Computed values

Hf2SrF10 (space group C2/c); r²SCAN; cell volume per atom: 14.6 A^3/atom
Ir2TiZr (space group P4/mmm); r²SCAN; cell volume per atom: 16.2 A^3/atom